Simulation summary

Crystal & Symmetry & System & Method & Remark & Result \\
\hline
*Si$_3$H$_8$ decomposition to *SiH$_3$SiH$_2$ + *SiH$_3$ over the Si-terminated (10-12) facet of TaSi$_2$ already covered by 15.7 F adatoms per nm² & - & surface cell area 1.53 nm² & rev-vdW-DF2 & this method missed its lab check on clean surfaces' barriers; the surface itself rearranges; the layer rearranges into a lower form than its reference; an adsorbed state may be short-lived; the layer has a lower arrangement that the search missed; counts from the reactant's rearranged layer; the search may have missed a lower arrangement of the layer; may include a further rebuilding of the surface; no saddle, and the path may rise further & ΔE from the separately adsorbed products to the top of the proposed path 3.27 eV \\
substitutional Mn on an Mo site at the coincidence interface between tetragonal MoSi$_2$(110) and O-terminated α-quartz SiO$_2$(0001) & - & most open Mo site, solute density 1/1.59 nm⁻², coincidence cell 9:7, twist 19°, ε(SiO$_2$) = 4.4%, 4% & r2SCAN & not checked against measurements; an idealized interface, with no sites tried inside the SiO2; the partner has distorted & ΔE$_{seg}$ from a substitutional site in bulk MoSi$_2$ (negative = attractive) -1.06 eV \\
ZrCl$_4$ on GaN(10-10) capped by one F per surface Ga and one H per surface N & - & molecular adsorption, coverage 1.01 nm⁻² & r2SCAN+rVV10 & at best metastable, as a reacted form is lower in r2SCAN+rVV10 & shortest bond from adsorbate Zr to surface F 2.29 Å; shortest N-H···Cl hydrogen bond length, from surface H to acceptor Cl 2.42 Å; largest Δd(Zr-Cl) on adsorption 0.135 Å \\
zirconium disilicide & Cmcm & freestanding 3.22-nm-thick (010)-oriented thin film, 21-atomic-layer slab, Si-terminated on both sides, unrelaxed spacing of 2.14 Å to the subsurface Zr layer, T = 300 K, transport along [001], projected onto atomic spheres & r2SCAN & - & fraction of the ballistic conductance carried by layer 13 from the top (Si) 1.1 %; fraction of the ballistic conductance carried by layer 14 from the top (Si) 1.1 %; fraction of the ballistic conductance carried by layer 15 from the top (Zr) 5.9 %; fraction of the ballistic conductance carried by layer 16 from the top (Si) 2.0 %; fraction of the ballistic conductance carried by layer 17 from the top (Zr) 5.9 %; fraction of the ballistic conductance carried by layer 18 from the top (Si) 1.3 % \\
amorphous La2Si2O7 & - & reaction La-O + CH3OH → La-OCH3 + H-O of one molecule with one La-O bond, lowest found in a search over such bonds & r2SCAN+rVV10 & this method missed its lab check on reaction energies; a learned potential made the glass; the search is unsure in glasses with a metal; the attacked bond doesn't fully break & energy of the product minus that of the free molecule plus the empty glass -1.16 eV \\
W(110) with no preadsorbed species & - & band of the Ru-C stretch of C bonded to O, Ru and two W (the lower in wavenumber of 2 such; one mode per cell) at the reacting site after the step Ru(dmbd)(CO)3 → Ru(dmbd)(CO)2* + CO* (dmbd = 2,3-dimethylbutadiene), cell area 1.1 nm² & r2SCAN+rVV10 & the product may have lower forms & mean length of the bonds involved in the stretch 1.945 Å; bond-parallel Cartesian force constant k$_∥$ between the two bonded atoms 9.7 eV/Å²; contribution of the assigned motion to the band 12 % \\
the reaction AlCl3* → AlCl2* + Cl* on Al-terminated RuAl(100) precovered with 1.9 chd per nm² & - & 1.61 nm² cell, chd: 1,3-cyclohexadiene & harmonic transition-state theory on r2SCAN+rVV10//rev-vdW-DF2 & the same calculation in rev-vdW-DF2 missed its lab check on clean surfaces' barriers; the saddle has no imaginary mode on a rigid slab; may be too fast, as any rise to the separated fragments isn't counted & log10 k$_{fwd}$ (s⁻¹) at 200 °C 5.1; log10 k$_{fwd}$ (s⁻¹) at 300 °C 6.5; log10 k$_{fwd}$ (s⁻¹) at 400 °C 7.4; decadic logarithm of the reactive sticking coefficient at 300 °C in the absence of blocking by the layer 0.0 \\
reaction Ir(CH2CHCHCH2)Cp(g) + 4/3 O3(g) → Ir(s) + CpH(g) + 5/6 CH2CHCHCH2(g) + 2/3 CO2(g) + 4/3 O2(g) & - & - & rev-vdW-DF2 & this method missed its lab check, putting depositions too far uphill & electronic energy of reaction -5.09 eV; thermodynamic driving force as ΔG of reaction at 200 °C, each gas at 1 bar -6.31 eV; thermodynamic driving force as ΔG of reaction at 300 °C, each gas at 1 bar -6.56 eV; thermodynamic driving force as ΔG of reaction at 400 °C, each gas at 1 bar -6.81 eV \\
amorphous indium-gallium oxide (1:5 In:Ga) & - & O atom (bonded to 1 In and 3 Ga at 1.90 to 2.20 Å), quenched, defect-free, sample ID 7 & LAK on r2SCAN geometries & such values missed their lab check; a learned potential made the glass & ¹⁷O quadrupole coupling C_Q (eQV_zz/h) 2.96 MHz \\
bare monoclinic WO3(001) & - & ordered monolayer of the phosphonic acid C6H6F9O3P (R-PO(OH)2 → RPO3H* + H*, R = 1H,1H,2H,2H-perfluorohexyl, H* on a surface anion), 1.84 molecules per nm², 1 per cell & optB88-vdW on rev-vdW-DF2 geometries & not checked against measurements; protons moved, so the layer isn't quite the equation's product & energy of reaction per attached molecule starting from the unfunctionalised substrate and the gas (negative if downhill) -2.87 eV \\
tungsten mononitride & Pm-3m & Ta impurity, chemical-potential range limited by precipitation of the pure elements or by vacancies forming spontaneously, without other compounds as competing phases & r2SCAN & not checked against measurements & equilibrium E$_a$ for interstitial diffusion from the ground-state site, W-rich 8.24 eV; equilibrium E$_a$ for interstitial diffusion from the ground-state site, N-rich 9.20 eV \\
anion-doped polar o-HfO$_2$ with 3.12% of the anion sites occupied by N and 1.56% of the O sites vacant as charge compensation & - & (001) thin film biaxially strained by 0%, Hf$_{32}$O$_{61}$N$_2$ simulation cell, single-domain state, x_1 along the long axis, x_3 along P measured from fluorite & r2SCAN+rVV10 & not checked against measurements & piezoelectric tensor element e33 -1.09 C/m²; piezoelectric tensor element e31 -1.33 C/m²; piezoelectric tensor element e32 -1.28 C/m²; piezoelectric tensor element e15 -0.17 C/m²; piezoelectric tensor element e24 0.62 C/m² \\
sapphire (aluminum oxide) & - & complex of substitutional zirconium on the aluminum site and substitutional zirconium on the aluminum site, charge -1, spin 1/2, about Ci symmetry, nucleus: Zr with 6 O at 2.07 to 2.23 Å, part of the defect and with the most spin, mean of 2 alike & DD-PBE0 on HSE06 geometries & hardly checked against measurements for such a metal; much of the isotropic part may be the PAW potential's error; the isotropic part is numerically unsure by about 3 MHz; the orbital term is left out, and may be large; the isotropic part lacks core polarization & isotropic hyperfine parameter a for zirconium-91 34.8 MHz \\
4H-silicon carbide & - & complex of substitutional boron on the carbon site and substitutional phosphorus on the carbon site, 4H polytype, charge +1, spin 1/2, on the quasi-cubic site of C and the quasi-cubic site of C, about C1 symmetry, nucleus: P with 4 Si at 2.15 to 2.17 Å, part of the defect, 3.02 Å from the atom with the most spin & DD-PBE0 on HSE06 geometries & - & Voronoi spin population of the atom 0.084 electrons \\
4-atom Sn cluster on the Ag(111) surface & - & adsorption only, no surface reaction & r2SCAN+rVV10 & this method missed its lab check & energy of the heaped or upright form relative to the flat-lying form 0.67 eV \\
ordered Ga$_{0.25}$Al$_{0.75}$P & P-43m & substitutional selenium on the phosphorus site, ordered alloy & r2SCAN with HSE06 band edges + a hydrogenic model with r2SCAN's band mass & this method missed its lab check & transition level ε(+/0) measured from the VBM 2.16 eV; transition level ε(+/0) measured down from the CBM 0.15 eV \\